{"formula": "S substituting for Si at the (113) twin boundary in C54 TiSi2", "case": "1.4 solute atoms per nm², with a the shortest axis and c the longest", "xc": "PBEsol + Landauer transport", "remark": "the same calculation in r2SCAN missed its lab check on pure metals' clean boundaries; may not be converged", "increase in resistance-area product over the clean boundary [fΩ m²]": 0.4, "specific resistance [fΩ m²]": 2.05, "mean electron reflection probability [%]": 55.2, "Landauer conductance divided by cross-sectional area [×10¹⁵ S/m²]": 0.2688}
{"formula": "fcc Cu Σ9 (221)[1-10] symmetrical tilt grain boundary containing Co", "case": "sitting substitutionally on Cu positions, solute excess counted as 2.61 solute atoms per nm²", "xc": "r²SCAN + Landauer transport", "remark": "this method missed its lab check on pure metals' clean boundaries; the solute hardly binds there; the solute's site lies off the boundary plane; the functionals differ widely on the added resistance; what a magnetic solute adds depends strongly on the functional; may not be converged", "increase in resistance-area product over the clean boundary [fΩ m²]": 0.056, "specific resistance [fΩ m²]": 0.304, "mean electron reflection probability [%]": 25.8, "Landauer conductance divided by cross-sectional area [×10¹⁵ S/m²]": 0.8466}
{"formula": "manganese impurity at the Σ5 (210)[001] symmetric tilt boundary in fcc iridium", "case": "sitting substitutionally on Ir positions, solute excess counted as 6.05 solute atoms per nm²", "xc": "LDA + Landauer transport", "remark": "the same calculation in r2SCAN missed its lab check on pure metals' clean boundaries; what a magnetic solute adds depends strongly on the functional; may not be converged", "increase in resistance-area product over the clean boundary [fΩ m²]": 0.276, "specific resistance [fΩ m²]": 0.719, "mean electron reflection probability [%]": 59.9, "Landauer conductance divided by cross-sectional area [×10¹⁵ S/m²]": 0.8326}
{"formula": "Si at the Σ3 (112)[1-10] symmetric tilt grain boundary (coherent twin) in bcc Mo", "case": "substituting for Mo, 2.74 solute atoms per nm²", "xc": "LAK + Landauer transport", "remark": "the same calculation in r2SCAN missed its lab check on pure metals' clean boundaries; may not be converged", "increase in resistance-area product over the clean boundary [fΩ m²]": 0.324, "specific resistance [fΩ m²]": 1.00, "mean electron reflection probability [%]": 53.6, "Landauer conductance divided by cross-sectional area [×10¹⁵ S/m²]": 0.5355}
{"formula": "O at the asymmetric 35.4° grain boundary (1 -4 1)/(-11 -4 5) (Σ27) in L12 Al3Sc", "case": "lowest-energy solute arrangement identified, 1.88 per nm²", "xc": "PBEsol + Landauer transport", "remark": "the same calculation in r2SCAN missed its lab check on pure metals' clean boundaries", "increase in resistance-area product over the clean boundary [fΩ m²]": 0.32, "specific resistance [fΩ m²]": 2.07, "mean electron reflectivity seen from the (1 -4 1) grain [%]": 54.7, "mean electron reflectivity seen from the (-11 -4 5) grain [%]": 53.8, "Landauer conductance divided by cross-sectional area [×10¹⁵ S/m²]": 0.2623}
{"formula": "nitrogen impurity at the Σ5 (210)[001] symmetric tilt boundary in fcc rhodium", "case": "interstitial, 6.19 solute atoms/nm²", "xc": "PBEsol + Landauer transport", "remark": "the same calculation in r2SCAN missed its lab check on pure metals' clean boundaries", "increase in resistance-area product over the clean boundary [fΩ m²]": 0.319, "specific resistance [fΩ m²]": 0.637, "mean electron reflection probability [%]": 59.9, "Landauer conductance divided by cross-sectional area [×10¹⁵ S/m²]": 0.9403}
{"formula": "interstitial N at the Σ5(310)[001] STGB in CsCl-type NiAl", "case": "areal solute density 3.86 atoms/nm²", "xc": "LAK + Landauer transport", "remark": "the same calculation in r2SCAN missed its lab check on pure metals' clean boundaries; the solute changed the boundary's structure", "increase in resistance-area product over the clean boundary [fΩ m²]": 0.399, "specific resistance [fΩ m²]": 0.993, "mean electron reflection probability [%]": 49.8, "Landauer conductance divided by cross-sectional area [×10¹⁵ S/m²]": 0.5009}
{"formula": "N at the symmetric tilt GB in hcp Ru with boundary plane (10-13) and tilt axis [1-210]", "case": "interstitial, 4.5 solute atoms/nm²", "xc": "r²SCAN + Landauer transport", "remark": "this method missed its lab check on pure metals' clean boundaries; may not be converged", "increase in resistance-area product over the clean boundary [fΩ m²]": 0.133, "specific resistance [fΩ m²]": 0.452, "mean electron reflection probability [%]": 44.3, "Landauer conductance divided by cross-sectional area [×10¹⁵ S/m²]": 0.9809}
{"formula": "P at the Σ7 (321)[-111] symmetric tilt grain boundary in bcc W", "case": "interstitial, 2.66 solute atoms per nm²", "xc": "PBEsol with spin–orbit coupling + Landauer transport", "remark": "the same calculation in r2SCAN missed its lab check on pure metals' clean boundaries; may not be converged", "increase in resistance-area product over the clean boundary [fΩ m²]": 0.53, "specific resistance [fΩ m²]": 1.81, "mean electron reflection probability [%]": 58.4, "Landauer conductance divided by cross-sectional area [×10¹⁵ S/m²]": 0.3228}
{"formula": "substitutional Cl on the Al site at the Σ7(321)[-111] symmetric tilt grain boundary in CsCl-type RuAl", "case": "areal solute density 1.0 atoms/nm²", "xc": "r²SCAN + Landauer transport", "remark": "this method missed its lab check on pure metals' clean boundaries; may not be converged", "increase in resistance-area product over the clean boundary [fΩ m²]": 0.13, "specific resistance [fΩ m²]": 1.25, "mean electron reflection probability [%]": 63.1, "Landauer conductance divided by cross-sectional area [×10¹⁵ S/m²]": 0.5043}
{"formula": "S substituting for Si at the (110) twin boundary in MnP-type NiSi", "case": "2.94 solute atoms per nm²", "xc": "r²SCAN + Landauer transport", "remark": "this method missed its lab check on pure metals' clean boundaries; may not be converged", "increase in resistance-area product over the clean boundary [fΩ m²]": 0.46, "specific resistance [fΩ m²]": 1.63, "mean electron reflection probability [%]": 49.6, "Landauer conductance divided by cross-sectional area [×10¹⁵ S/m²]": 0.3046}
{"formula": "θ-CuAl2 symmetric tilt grain boundary (101)[010] with substitutional P on Al sites", "case": "areal solute density 4.34 atoms/nm²", "xc": "r²SCAN + Landauer transport", "remark": "this method missed its lab check on pure metals' clean boundaries; a lower structure of the clean boundary exists; may not be converged", "increase in resistance-area product over the clean boundary [fΩ m²]": 0.495, "specific resistance [fΩ m²]": 1.16, "mean electron reflection probability [%]": 53.2, "Landauer conductance divided by cross-sectional area [×10¹⁵ S/m²]": 0.4574}
{"formula": "H at the Σ11 (113)[1-10] STGB in fcc Al", "case": "interstitial, 2.52 solute atoms/nm²", "xc": "r²SCAN + Landauer transport", "remark": "this method missed its lab check on pure metals' clean boundaries; may not be converged", "increase in resistance-area product over the clean boundary [fΩ m²]": 0.032, "specific resistance [fΩ m²]": 0.379, "mean electron reflection probability [%]": 35.3, "Landauer conductance divided by cross-sectional area [×10¹⁵ S/m²]": 0.9317}
{"formula": "interstitial C solute at the asymmetric Σ17 grain boundary in fluorite-phase CoSi2 with boundary planes (1 -5 5) and (-7 -1 1) and misorientation angle 61.9°", "case": "site 2 of 107, sorted from most to least stable with an ML potential, 0.99 solute atoms nm⁻²", "xc": "LAK + Landauer transport", "remark": "the same calculation in r2SCAN missed its lab check on pure metals' clean boundaries; may depend on the cell's size; may not be converged", "increase in resistance-area product over the clean boundary [fΩ m²]": -0.27, "specific resistance [fΩ m²]": 2.82, "mean electron reflectivity seen from the (1 -5 5) grain [%]": 69.2, "mean electron reflectivity seen from the (-7 -1 1) grain [%]": 68.8, "Landauer conductance divided by cross-sectional area [×10¹⁵ S/m²]": 0.2448}